First-principles data

Br6 Cu2 Te1 (R-3), neutral Br-site vacancy (VBr), 36-atom cell, μi = μi(pure element) | rVV10 | formation enthalpy 1.86 eV
Au1 F5 Mg1 (P-1), neutral F-site vacancy (VF) (site 2 of 3), 28-atom cell, μi = μi(pure element) | PBEsol | formation enthalpy 3.06 eV